Computed values

[rev-vdW-DF2] silicon adatom on a free-standing trigonal-prismatic (2H) WSe₂ monolayer: equilibrium charge state at midgap = 0.00 e